Simulation summary

crystal, space group, functional, result
In3Pd2RhLa3, "P-62m, No. 189", DFT-r2SCAN, average Bader charge of La 1.43 e; average Bader charge of Rh -1.22 e; average Bader charge of Pd -1.31 e; average Bader charge of In -0.15 e
C10H12O3, "P21, No. 4", r2SCAN+rVV10, B/G 2.66; P-wave velocity V_P 4.15 km/s; shear wave velocity 2.08 km/s; average sound speed v_avg 2.33 km/s; Debye temperature (Θ_D) 341 K; minimum lattice thermal conductivity 1.1 W/m-K
C2H6CuISe, P21/c, r2SCAN+rVV10, average Bader volume of Cu 15.3 Å3; average Bader volume of C 11.4 Å3; average Bader volume of H 6.4 Å3; average Bader volume of Se 22.6 Å3; average Bader volume of I 45.7 Å3
PtPd2CaB, "P4mm, No. 99", DFT-r2SCAN, volume per atom 15.7 Å³/atom